Simulation summary

| formula | system | method | remark | thermochemical threshold energy at 0 K [eV] |
|---|---|---|---|---|
| gas-phase electron-impact dissociative ionization e + NiOI → NiI⁺ + O + 2e | - | B2GP-PLYP-D3(BJ)//ωB97X-D3(BJ) | not checked against measurements; a ground state's spin is unsure; an electronic state is unsure | 11.61 |
| OH⁺ + HfF(OH)₂ + 2e⁻ fragmentation channel of gas-phase HfF(OH)₃ under electron impact | - | CCSD(T)//ωB97X-D3(BJ) | not checked against measurements | 18.64 |
| OH⁻ formation from NH₂OH by gas-phase DEA with loss of neutral NH₂ | parent molecule: hydroxylamine | CCSD(T)//ωB97X-D3(BJ) | not checked against measurements | 0.84 |
| dissociative attachment process e + SbO(OH) → O + Sb(OH)⁻ in the gas phase | - | ωB97M-V//ωB97X-D3(BJ) | not checked against measurements | 3.62 |
| dissociative attachment process e + MoO₂Br₂ → Br + MoO₂Br⁻ in the gas phase | - | PBE0-D3(BJ)//ωB97X-D3(BJ) | not checked against measurements; a ground state's spin is unsure | 1.06 |
| gas-phase dissociative electron attachment e⁻ + HfF(NMe2)3 → Hf(NMe2)3⁻ + F | - | PBE0-D3(BJ)//ωB97X-D3(BJ) | not checked against measurements | 6.81 |
| OH⁺ + GaF(OH) + 2e⁻ fragmentation channel of gas-phase GaF(OH)₂ under electron impact | - | ωB97M-V//ωB97X-D3(BJ) | not checked against measurements | 17.21 |
| gas-phase dissociative ionization e⁻ + GaCl2(NHtBu) → GaCl2 + NHtBu⁺ (rearranged) + 2 e⁻ | - | r2SCAN-D4//ωB97X-D3(BJ) | not checked against measurements | 8.25 |